Calculated properties

compound	case	method	remark	bond dissociation energy at 0 K [eV]
cleavage of the SeOCl–O bond in gas-phase SeO2Cl	-	CCSD(T)//ωB97X-D3(BJ)	not checked against measurements	2.44
dissociation of gaseous Sc(OH)3 into Sc(OH)2 and OH	-	r2SCAN-D4//ωB97X-D3(BJ)	not checked against measurements	5.33
gas-phase dissociation MoO(acac) → Mo(acac) + O	acac: acetylacetonato	PBE0-D3(BJ)//ωB97X-D3(BJ)	not checked against measurements; a ground state's spin is unsure	7.02
cleavage of the MoCl2Br–Br bond in gas-phase MoCl2Br2	-	ωB97M-V//ωB97X-D3(BJ)	not checked against measurements	2.63
dissociation of gaseous MnI(CO)4 into MnI(CO)3 and CO	-	B2GP-PLYP-D3(BJ)//ωB97X-D3(BJ)	not checked against measurements; a ground state's spin is unsure	1.46
cleavage of the GeHCl2–F bond in gas-phase GeHFCl2	-	ωB97M-V//ωB97X-D3(BJ)	not checked against measurements	5.25
the gas-phase dissociation Ge(SiH3)4 → Ge(SiH3)3 + SiH3	-	PBE0-D3(BJ)//ωB97X-D3(BJ)	not checked against measurements	2.93
cleavage of the ZrCl2Br–Cl bond in gas-phase ZrCl3Br	-	PBE0-D3(BJ)//ωB97X-D3(BJ)	not checked against measurements	4.86
the gas-phase dissociation dmamp → (CH3)2NCH2C(O)CH3 + CH3	parent molecule: 1-dimethylamino-2-methyl-2-propoxyl radical	ωB97M-V//ωB97X-D3(BJ)	not checked against measurements	0.18
cleavage of the GeCl2(OSiH3)–Cl bond in gas-phase GeCl3(OSiH3)	-	B2GP-PLYP-D3(BJ)//ωB97X-D3(BJ)	not checked against measurements	3.87
gas-phase dissociation Hf(OMe)4(CO) → Hf(OMe)3(CO) + OCH3	-	r2SCAN-D4//ωB97X-D3(BJ)	not checked against measurements	4.03
dissociation of gaseous FeH(CO)2 into FeH(CO) and CO	-	ωB97M-V//ωB97X-D3(BJ)	not checked against measurements; a ground state's spin is unsure	0.66